Calculated properties

Calculations on Rh5Zn2Sn in I4/mmm with DFT-r2SCAN yield a states at the Fermi level of 0.51 per eV per atom.
With DFT-r2SCAN, we obtain for LiNb8O10 in I41/amd a states at the Fermi level of 0.40 per eV per atom.
With DFT-r2SCAN, we obtain for LaMgPd2Ga in I-4m2 a states at the Fermi level of 0.54 per eV per atom.
Calculations on Br9CdCs3Cu2 in P-3m1 with r²SCAN+U+rVV10 yield a states at the Fermi level of 0.28 per eV per atom.
Calculations on Nb4AlC2 in Cmcm with DFT-r2SCAN yield a states at the Fermi level of 0.41 per eV per atom.
With DFT-r2SCAN, we obtain for La2PdPtZn4 in Amm2 a states at the Fermi level of 0.46 per eV per atom.
With DFT-r2SCAN, we obtain for CuLa2Pt4Sn3 in P-4m2 a states at the Fermi level of 0.47 per eV per atom.
Calculations on Y3Fe in Cmcm with DFT-r2SCAN yield a states at the Fermi level of 0.70 per eV per atom.
With DFT-r2SCAN, we obtain for Mg2Zn17 in R-3m a states at the Fermi level of 0.26 per eV per atom.
With DFT-r2SCAN, we obtain for Zr4RhCd in P4/mmm a states at the Fermi level of 0.69 per eV per atom.
Calculations on Sc3Ge2 in P4/mbm with DFT-r2SCAN yield a states at the Fermi level of 0.89 per eV per atom.
Calculations on CoLuSn in Pnma with DFT-r2SCAN yield a states at the Fermi level of 0.57 per eV per atom.
With DFT-r2SCAN, we obtain for CuPd2S4 in Fd-3m a states at the Fermi level of 0.60 per eV per atom.
Calculations on GaRhZr in Pnma with DFT-r2SCAN yield a states at the Fermi level of 0.46 per eV per atom.
Calculations on Y4Mg3Ni in P4/mmm with DFT-r2SCAN yield a states at the Fermi level of 0.78 per eV per atom.
Calculations on FeRh5Sc4 in P4/mmm with DFT-r2SCAN yield a states at the Fermi level of 0.33 per eV per atom.